Hf2SnSSe5 [Cm], sheet, 2 layers
functional: HSE06+D3
energy of cleavage: 0.23 J/m²